Simulation summary

According to r2SCAN+rVV10, Ag<sub>5</sub>S<sub>3</sub> (C2) has a calculated E<sub>gap</sub> of 0.00 eV.
According to r2SCAN+U, NaCuVF<sub>7</sub> (C2/c) has a volume per atom of 14.2 Å³/atom.